Computed values

Compound & Case & Functional & Remark & Result \\
\hline
CCCHCHO* + O* -> CCCHCO* + OH* on Ir (100) & - & RPBE//rev-vdW-DF2 & not checked against measurements & ΔE$_{rxn}$ (species adsorbed separately) -0.47 eV \\
glassy HfSiO$_4$ & reaction Si-O + NH3 → Si-NH2 + H-O of one molecule with one Si-O bond, at one 1.62 Å bond picked as typical, with the attacked Si bonded to 4 O, and the leaving O to 2 Si at an angle of 133° to the bond & r2SCAN+rVV10 & this method missed its lab check on reaction energies; a learned potential made the glass; other bonds change too; the search is unsure in glasses with a metal; the search may have missed a lower form & energy change on reaction, starting from the free gas and the gas-free glass (negative when favoured) -0.61 eV \\
unpassivated Rh(111) surface & reaction NMe2* → NMe* + CH3* (ligand's decomposition on a metal; following HNMe2 → NMe2* + H), 0.99 nm² cell & rev-vdW-DF2//r2SCAN+rVV10 & not checked against measurements; its electronic state is in doubt; r2SCAN+rVV10's magnetism here may be an artefact & ΔE$_{rxn}$ -0.12 eV; reaction energy for forming the product at the most favourable site found -0.35 eV \\
(0001)-oriented InN with a surface that is 2×2 reconstructed with N adatoms and otherwise covered by adsorbed hydrogen & reaction C2H5* + H* → C2H6(g) (recombinative desorption) at an adatom and the nearest rest atom (N-C2H5 and In-H), 1.30 nm² cell & RPBE//r2SCAN+rVV10 & not checked against measurements & ΔE$_r$ to the adsorbed product state, prior to desorption 1.11 eV \\
amorphous MgAl2O4 & reaction Mg-O + HF → Mg-F + H-O of one molecule with one Mg-O bond, mean over 3 typical bonds & r2SCAN+rVV10 & this method missed its lab check on reaction energies; a learned potential made the glass; the search is unsure in glasses with a metal; many such bonds gave no path & energy change on reaction, starting from the free gas and the gas-free glass (negative when favoured) -0.87 eV \\
H-covered Ge(111) surface, apart from the reacting sites & reaction I* + H* → HI(g) (recombinative desorption) at two neighbouring top atoms (Ge-I and Sn-H), 1.25 nm² cell & RPBE//r2SCAN+rVV10 & not checked against measurements & reaction energy with products at infinite separation 1.43 eV \\
elementary step Al(C$_2$H$_5$)I* → Al(C$_2$H$_5$)* + I* on the Al/Cu-terminated θ-CuAl$_2$(101) surface & - & rev-vdW-DF2 & this method puts whole depositions too far uphill & ΔE$_{rxn}$ (species adsorbed separately) -0.13 eV \\
Al(N(CH$_3$)$_2$)Cl$_2$* → Al(N(CH$_3$)$_2$)Cl* + Cl* on the Al-terminated NiAl(100) surface & - & r2SCAN+rVV10//rev-vdW-DF2 & this method puts whole depositions too far uphill & ΔE$_{rxn}$ (species adsorbed separately) -0.16 eV \\